DFT results

Within DFT-PBE, VCu7As4 in C2/c, no. 15 is found to have a cell volume per atom of 16 Å³ per atom.
Sc2GaAlO6 in P-6m2 (-3% biaxial strain in the (0001) plane) was studied in SevenNet-l3i5 (machine-learned potential), where its cell volume per atom equals 11 Å³ per atom.